formula; system; method; remark; result
amorphous In-Ga-Zn-O (In:Ga:Zn = 1:3:6); Zn atom (bonded to 4 O at 1.89 to 2.01 Å), sample 4, generated by quenching, no defect introduced; HSE06 on r²SCAN geometries; "such values missed their lab check; a learned potential made the glass"; quadrupole coupling C_Q of ⁶⁷Zn -19.5 MHz
wurtzite aluminum nitride; nitrogen–germanium defect pair (N_i–Ge_Al), minimum-energy configuration at every charge state; HSE; not checked against measurements; "transition level above valence band (0/-2) 4.50 eV; pressure coefficient of the transition level's height above the valence band (0/-2) 11 meV/GPa; pressure coefficient of the transition level's depth below the conduction band (0/-2) 32 meV/GPa"